DFT results

1. pristine Ru(0001), reaction SiMe3(OMe) → SiMe3* + OMe* (SiMe3(OMe) = methoxytrimethylsilane), 1.01 nm² cell: optB88-vdW//r²SCAN+rVV10 (remark: not checked against measurements) reaction energy from the separated reactants to the adsorbed products, with the surface annealed -0.90 eV
2. ZnTe (F-43m), B on Te's site, in the growth that favours it most, with chemical potentials relative to the elements of 0 eV for B and -1.07 eV for Te: r²SCAN+rVV10 with HSE06 band edges (remark: an unsure finite-size correction; not checked against measurements) defect formation energy at the valence band maximum (q = -3) 7.63 eV
3. bare W(110), reaction MoCl5 → MoCl4* + Cl* at a full inhibitor layer of HCOOH (bound by HCOOH → CHO2* + ½ H2; 7.4 per nm²), 1.48 nm² cell, gas at 10 Pa: transition-state theory on rev-vdW-DF2//r²SCAN+rVV10 (remark: not checked against measurements; from a constrained structure, not a true saddle; the inhibitors move aside, over an unknown barrier; the top may be a constrained point on the way into the layer; with estimated vibrations) log10(k/s⁻¹) from the adsorbed state at 400 °C 3.0
4. diamond cubic Si (Fd-3m), Au on Si's site next to C on Si's site, charge 0, spin 1/2, about Cs symmetry, nucleus: C with 3 Si at 1.93 Å and 1 Au at 2.23 Å, part of the defect, 4.08 Å from the atom with the most spin: HSE isotropic ¹³C hyperfine coupling constant -4.76 MHz, dipolar ¹³C hyperfine coupling constant T (A∥ = a_iso + 2T) 2.15 MHz, atomic spin population (Voronoi partitioning) 0.015 electrons, s-projected spin magnetization within the atom's PAW sphere -0.001 electrons, p-orbital spin population in the atom's PAW sphere 0.005 electrons
5. O vacancy near the amorphous Al2O3/amorphous InGaZnO4 interface, 5.1 Å into the amorphous InGaZnO4 from interface 1, at a site bonded to 2 Ga + 2 Zn: r²SCAN (remark: one site in one model; one charge is only metastable; the glass itself may hold the carrier; includes a wider rearrangement of the stack; not converged with the cell's size; a lower structure may be missing; the same calculation in HSE06 missed its lab check) Fermi level above the amorphous InGaZnO4 VBM at which charge states +2 and 0 have equal formation energy 2.35 eV
6. P substituting for Si at the coincidence interface of C54 TiSi2(001) with Ru(0001), one solute atom per 0.79 nm², matched at 1:3 surface cells, rotated by 29.9°, Ru strained by 2% and 1.4%, with a the shortest axis and c the longest: r²SCAN (remark: not checked against measurements; an idealized interface, with no sites tried inside the Ru) energy of the solute at its most stable segregation site minus that on a substitutional site in bulk TiSi2 -0.07 eV
7. Ru-substituting Ni at the [001] symmetric tilt Σ5 (310) grain boundary in CsCl-type RuAl, substituting for Ru 3.2 Å from the boundary plane, one solute atom per 0.84 nm²: r²SCAN (remark: not checked against measurements) energy of the segregated solute minus that of the solute on a substitutional site in bulk RuAl 0.22 eV
8. the gas-phase dissociative ionization e⁻ + InMe3(OH2) → InMe3⁺ + H2O + 2 e⁻: B2GP-PLYP-D3(BJ)//ωB97X-D3(BJ) (remark: not checked against measurements) thermochemical threshold E_th(0 K) 8.33 eV